Simulation summary

formula & case & method & remark & result \\
\hline
bare Mo(110) & pivalic acid adsorbed, 1.12 nm² cell & transition-state theory on r²SCAN+rVV10 & - & Arrhenius activation energy of molecular desorption (250 °C) 2.15 eV; log10 of the prefactor of molecular desorption in s⁻¹ (250 °C) 18.6; log10 of the rate constant of molecular desorption in s⁻¹ (150 °C) -7.0; log10 of the rate constant of molecular desorption in s⁻¹ (250 °C) -2.1; log10 of the rate constant of molecular desorption in s⁻¹ (350 °C) 1.2; log10 of the rate constant of molecular desorption in s⁻¹ (450 °C) 3.6 \\
bare Si₀.₅Ge₀.₅(100) in the p(2×2) buckled-dimer reconstruction & PCl3 adsorbed, 1.22 nm² surface unit cell & transition-state theory on HSE06-D3(BJ)//r²SCAN+rVV10 & not checked against measurements; one random arrangement of the alloy & Arrhenius activation energy of molecular desorption (250 °C) 1.16 eV; log10 of the rate constant of molecular desorption in s⁻¹ (150 °C) 3.1; log10 of the rate constant of molecular desorption in s⁻¹ (250 °C) 5.7; log10 of the rate constant of molecular desorption in s⁻¹ (350 °C) 7.5; log10 of the rate constant of molecular desorption in s⁻¹ (450 °C) 8.8 \\
Cu2O(100) with 5.6 bridging OH per nm² (a model of copper's native oxide), carrying the product of RuCp2 → C10H9Ru* + H* (by C-H scission, and then H2O leaves to the gas, taking the surface's OH with it) & H2 adsorbed, 1.43 nm² cell & transition-state theory on HSE06-D3(BJ)//r²SCAN+rVV10 & not checked against measurements; the precursor's own reaction is doubtful & Arrhenius activation energy of molecular desorption (250 °C) 0.04 eV; log10 of the rate constant of molecular desorption in s⁻¹ (150 °C) 12.1; log10 of the rate constant of molecular desorption in s⁻¹ (250 °C) 12.2; log10 of the rate constant of molecular desorption in s⁻¹ (350 °C) 12.2; log10 of the rate constant of molecular desorption in s⁻¹ (450 °C) 12.3 \\
a-SiO₂ with an OH site density of 4.1 sites/nm² & tricarbonyl(cycloheptatriene)molybdenum adsorbed on a full inhibitor layer of butylphosphonic acid (bound by BuPO3H2 + OH* → PC4H10O3* + H2O; 3.4 per nm²), 1.45 nm² surface unit cell & transition-state theory on ωB97M-V//r²SCAN+rVV10 & not checked against measurements; one patch of a glass that a learned potential made; the slab has a lower form; with estimated vibrations & Arrhenius activation energy of molecular desorption (250 °C) 0.60 eV; log10 of the rate constant of molecular desorption in s⁻¹ (150 °C) 10.8; log10 of the rate constant of molecular desorption in s⁻¹ (250 °C) 12.2; log10 of the rate constant of molecular desorption in s⁻¹ (350 °C) 13.1 \\
bare Pt(111) & MoO2Cl2 adsorbed on a full inhibitor layer of 3-hexyne (bound by hexyne → C6H9* + ½ H2; 3.0 per nm²), 1.67 nm² cell & transition-state theory on r²SCAN+rVV10 & not checked against measurements; with estimated vibrations & Arrhenius activation energy of molecular desorption (400 °C) 0.58 eV; log10 of the prefactor of molecular desorption in s⁻¹ (400 °C) 16.4; log10 of the rate constant of molecular desorption in s⁻¹ (250 °C) 10.8; log10 of the rate constant of molecular desorption in s⁻¹ (400 °C) 12.1; log10 of the rate constant of molecular desorption in s⁻¹ (550 °C) 12.8 \\
Ru(0001), with a quarter layer of O in hcp hollows (2×2) & RuO4 adsorbed, 1.01 nm² cell & transition-state theory on rev-vdW-DF2//r²SCAN+rVV10 & not checked against measurements; a lower, reacted state exists & Arrhenius activation energy of molecular desorption (250 °C) 3.05 eV; log10 of the rate constant of molecular desorption in s⁻¹ (150 °C) -19.3; log10 of the rate constant of molecular desorption in s⁻¹ (250 °C) -12.3; log10 of the rate constant of molecular desorption in s⁻¹ (350 °C) -7.6; log10 of the rate constant of molecular desorption in s⁻¹ (450 °C) -4.2 \\
a-TiO₂ with an OH site density of 4.1 sites/nm² & MoO2Cl2 adsorbed on a full inhibitor layer of acetylacetone (enol) (bound by Hacac + OH* → C5H7O2* + H2O; 2.0 per nm²), less one molecule per cell,, 1.46 nm² surface unit cell & transition-state theory on rev-vdW-DF2//r²SCAN+rVV10 & not checked against measurements; a better pose may have been missed; one patch of a glass that a learned potential made; with estimated vibrations & Arrhenius activation energy of molecular desorption (400 °C) 0.88 eV; log10 of the rate constant of molecular desorption in s⁻¹ (250 °C) 8.6; log10 of the rate constant of molecular desorption in s⁻¹ (400 °C) 10.6; log10 of the rate constant of molecular desorption in s⁻¹ (550 °C) 11.7 \\
amorphous WO₃ with 4.1 × 10¹⁴ OH/cm² (model of W native oxide) & RuO4 adsorbed, 1.46 nm² surface unit cell & transition-state theory on r²SCAN+rVV10 & not checked against measurements; one patch of a glass that a learned potential made & Arrhenius activation energy of molecular desorption (250 °C) 0.57 eV; log10 of the prefactor of molecular desorption in s⁻¹ (250 °C) 15.7; log10 of the rate constant of molecular desorption in s⁻¹ (150 °C) 8.8; log10 of the rate constant of molecular desorption in s⁻¹ (250 °C) 10.1; log10 of the rate constant of molecular desorption in s⁻¹ (350 °C) 11.0; log10 of the rate constant of molecular desorption in s⁻¹ (450 °C) 11.6 \\
bare TiN(100) & WF6 adsorbed on a full inhibitor layer of bis(dimethylamino)dimethylsilane (bound by SiMe2(NMe2)2 → SiC4H12N* + C2H6N*; 1.1 per nm²), less one molecule per cell,, 1.78 nm² cell & transition-state theory on rev-vdW-DF2//r²SCAN+rVV10 & not checked against measurements; its electronic state is in doubt; with estimated vibrations & Arrhenius activation energy of molecular desorption (400 °C) 3.17 eV; log10 of the rate constant of molecular desorption in s⁻¹ (250 °C) -12.7; log10 of the rate constant of molecular desorption in s⁻¹ (400 °C) -5.9; log10 of the rate constant of molecular desorption in s⁻¹ (550 °C) -1.6 \\
bare Cu(111) slab & RuO4 adsorbed on a full inhibitor layer of HCOOH (bound by HCOOH → CHO2* + ½ H2; 6.7 per nm²), 1.48 nm² surface unit cell & transition-state theory on r²SCAN+rVV10 & not checked against measurements; the inhibitors move aside, over an unknown barrier; with estimated vibrations & Arrhenius activation energy of molecular desorption (250 °C) 1.58 eV; log10 of the prefactor of molecular desorption in s⁻¹ (250 °C) 17.0; log10 of the rate constant of molecular desorption in s⁻¹ (150 °C) -1.8; log10 of the rate constant of molecular desorption in s⁻¹ (250 °C) 1.8; log10 of the rate constant of molecular desorption in s⁻¹ (350 °C) 4.2 \\
bare W(110) slab & tricarbonyl(cycloheptatriene)molybdenum adsorbed on a full inhibitor layer of bis(dimethylamino)dimethylsilane (bound by SiMe2(NMe2)2 → SiC4H12N* + C2H6N*; 1.3 per nm²), less one molecule per cell,, 1.48 nm² surface unit cell & transition-state theory on r²SCAN+rVV10 & not checked against measurements; the adsorbed molecule has taken so much charge that it has all but reacted; with estimated vibrations & Arrhenius activation energy of molecular desorption (250 °C) 5.60 eV; log10 of the prefactor of molecular desorption in s⁻¹ (250 °C) 21.6; log10 of the rate constant of molecular desorption in s⁻¹ (150 °C) -45.1; log10 of the rate constant of molecular desorption in s⁻¹ (250 °C) -32.3; log10 of the rate constant of molecular desorption in s⁻¹ (350 °C) -23.7 \\
amorphous Si₂N₂O surface model with NH₂, OH and NH groups at respective areal densities of 1.7, 3.4 and 3.4 nm⁻² & SiCl4 adsorbed, 1.18 nm² surface unit cell & transition-state theory on optB88-vdW//r²SCAN+rVV10 & not checked against measurements; one patch of a glass that a learned potential made; the slab has a lower form & Arrhenius activation energy of molecular desorption (250 °C) 0.44 eV; log10 of the rate constant of molecular desorption in s⁻¹ (150 °C) 10.4; log10 of the rate constant of molecular desorption in s⁻¹ (250 °C) 11.4; log10 of the rate constant of molecular desorption in s⁻¹ (350 °C) 12.1; log10 of the rate constant of molecular desorption in s⁻¹ (450 °C) 12.5 \\
a-HfO₂ with an OH site density of 6.7 sites/nm² & methoxo(methyl)bis(methylcyclopentadienyl)hafnium adsorbed on a full inhibitor layer of butanethiol (bound by BuSH + OH* → C4H9S* + H2O; 3.3 per nm²), less one molecule per cell,, 1.19 nm² surface unit cell & transition-state theory on ωB97M-V//r²SCAN+rVV10 & not checked against measurements; one patch of a glass that a learned potential made; with estimated vibrations & Arrhenius activation energy of molecular desorption (250 °C) 0.97 eV; log10 of the rate constant of molecular desorption in s⁻¹ (150 °C) 7.2; log10 of the rate constant of molecular desorption in s⁻¹ (250 °C) 9.4; log10 of the rate constant of molecular desorption in s⁻¹ (350 °C) 10.9 \\
a-Al₂O₃ with an OH site density of 7.2 sites/nm² & trimethylgallium adsorbed, 1.11 nm² surface unit cell & transition-state theory on ωB97M-V//r²SCAN+rVV10 & not checked against measurements; includes a surface proton's move; one patch of a glass that a learned potential made; the slab has a lower form & Arrhenius activation energy of molecular desorption (250 °C) 1.21 eV; log10 of the rate constant of molecular desorption in s⁻¹ (150 °C) 4.0; log10 of the rate constant of molecular desorption in s⁻¹ (250 °C) 6.7; log10 of the rate constant of molecular desorption in s⁻¹ (350 °C) 8.6; log10 of the rate constant of molecular desorption in s⁻¹ (450 °C) 9.9 \\
amorphous MoO₃ with an OH density of 4.1 nm⁻², as a model of native Mo oxide & MoO2Cl2 adsorbed on a full inhibitor layer of 3-hexyne (bound by hexyne + H* → C6H11*; 2.7 per nm²), 1.46 nm² surface unit cell & transition-state theory on HSE06-D3(BJ)//r²SCAN+rVV10 & not checked against measurements; one patch of a glass that a learned potential made; with estimated vibrations & Arrhenius activation energy of molecular desorption (400 °C) 0.67 eV; log10 of the rate constant of molecular desorption in s⁻¹ (250 °C) 11.6; log10 of the rate constant of molecular desorption in s⁻¹ (400 °C) 13.1 \\
a-Ta₂O₅ with an OH site density of 4.7 sites/nm² & tetrakis(dimethylamido)hafnium adsorbed on a full inhibitor layer of bis(dimethylamino)dimethylsilane (bound by SiMe2(NMe2)2 + H* → SiC4H12N* + C2H7N; 3.1 per nm²), less one molecule per cell,, 1.27 nm² surface unit cell & transition-state theory on ωB97M-V//r²SCAN+rVV10 & not checked against measurements; one patch of a glass that a learned potential made; the slab has a lower form; with estimated vibrations & Arrhenius activation energy of molecular desorption (250 °C) 0.92 eV; log10 of the rate constant of molecular desorption in s⁻¹ (150 °C) 8.1; log10 of the rate constant of molecular desorption in s⁻¹ (250 °C) 10.2; log10 of the rate constant of molecular desorption in s⁻¹ (350 °C) 11.6 \\
amorphous Si₃N₄ surface with 4.3 NH₂ nm⁻² and 4.3 NH nm⁻² & bis(tert-butylimido)bis(dimethylamido)molybdenum adsorbed on a full inhibitor layer of butanal (bound by butanal → C4H8O*; 0.9 per nm²), 1.16 nm² surface unit cell & transition-state theory on optB88-vdW//r²SCAN+rVV10 & not checked against measurements; crowded by its periodic images; one patch of a glass that a learned potential made; the slab has a lower form; with estimated vibrations & Arrhenius activation energy of molecular desorption (250 °C) 1.50 eV; log10 of the rate constant of molecular desorption in s⁻¹ (150 °C) 1.8; log10 of the rate constant of molecular desorption in s⁻¹ (250 °C) 5.3; log10 of the rate constant of molecular desorption in s⁻¹ (350 °C) 7.6 \\
hydroxylated monoclinic ZrO₂(1̄11) with 4.5 bridging OH nm⁻² & HfCl4 adsorbed on a full inhibitor layer of (dimethylamino)trimethylsilane (bound by SiMe3(NMe2) + H* → SiC3H9* + C2H7N; 3.0 per nm²), less one molecule per cell,, 1.33 nm² surface unit cell & transition-state theory on rev-vdW-DF2//r²SCAN+rVV10 & not checked against measurements; with estimated vibrations & Arrhenius activation energy of molecular desorption (250 °C) 1.61 eV; log10 of the rate constant of molecular desorption in s⁻¹ (150 °C) -2.0; log10 of the rate constant of molecular desorption in s⁻¹ (250 °C) 1.7; log10 of the rate constant of molecular desorption in s⁻¹ (350 °C) 4.2 \\
bare Co(0001) slab & acetylacetone (enol) adsorbed, 0.84 nm² surface unit cell & transition-state theory on rev-vdW-DF2//r²SCAN+rVV10 & this method missed its lab check on desorption & Arrhenius activation energy of molecular desorption (250 °C) 0.96 eV; log10 of the rate constant of molecular desorption in s⁻¹ (150 °C) 7.5; log10 of the rate constant of molecular desorption in s⁻¹ (250 °C) 9.7; log10 of the rate constant of molecular desorption in s⁻¹ (350 °C) 11.2; log10 of the rate constant of molecular desorption in s⁻¹ (450 °C) 12.2 \\